Computed values

Crystal, Symmetry, Case, Functional, Result
Li2HfSe3, C2/m, -, r2SCANh, mean atomic volume 20.5 Å³/atom
La₅Se₅S₂, C2/m, -, DFT-PBEsol, total magnetic moment per atom 0.00 μB per atom
Na3As, Fm-3m, (331) surface, r2SCAN+rVV10, surface energy per unit area 0.49 J m⁻²
Ti₂RuCu₂(112) surface, I4/mmm, -, DFT-r2SCAN, WF 3.88 eV
LaNi2In2, C2/m, "(100) surface, no spin", DFT-PBEsol, surface energy per unit area 1.07 J m⁻²
SrCaAlSbO₆, Pc, -, DFT-r2SCAN, elastic shear modulus 101 GPa; elastic modulus 256 GPa
Cu₂NiGe, P4/mmm, -, DFT-r2SCAN, heat of formation -0.05 eV/atom
Mg₄Cd₄Zn₇GeSe₁₆, P1, -, HSEsol, calculated direct band gap 1.95 eV; calculated band gap including spin-orbit coupling 1.25 eV; mass per unit volume 4.88 g/cm^3; energy relative to competing phases 55 meV per atom
Ti₃N(101̄0) surface, P6₃/mmc, -, DFT-r2SCAN, surface energy per unit area 2.12 J m⁻²
TlZnB₅O₁₀(111̄) surface, P2₁/c, -, DFT-r2SCAN, ionization potential 7.00 eV
FeIrTa₂O₈, Cmm2, -, r2SCAN+U, mean atomic volume 11.3 Å³/atom
Hg₆Ta₃Pd₂S₆, P321, -, DFT-r2SCAN, heat of formation -0.65 eV/atom